{"formula": "Ta₂Li", "sg": "P2₁/m", "xc": "LDA", "mean density of states in a window of roughly ±0.2 eV centred on E_F [states/eV per atom]": 1.015}
{"formula": "SrAg₂PbS₄", "sg": "I4̄2m", "xc": "WC", "mean density of states in a window of roughly ±0.2 eV centred on E_F [states/eV per atom]": 0.568}
{"formula": "TiRu₂Al₃", "sg": "Pm", "xc": "r2SCAN+SOC", "mean density of states in a window of roughly ±0.2 eV centred on E_F [states/eV per atom]": 0.385}
{"formula": "ZrAgPdAl", "sg": "I4̄m2", "case": "with the lattice vectors of ZrRhPdAl", "xc": "MS1", "mean density of states in a window of roughly ±0.2 eV centred on E_F [states/eV per atom]": 0.442, "average Fermi velocity [10⁵ m/s]": 3.573}